With WC, we obtain for Bi substituting for Ti in Ti2HfCN2 [Immm] (25% Bi) a density of states N(E) averaged over approximately EF ± 0.4 eV of 0.375 states/eV per atom.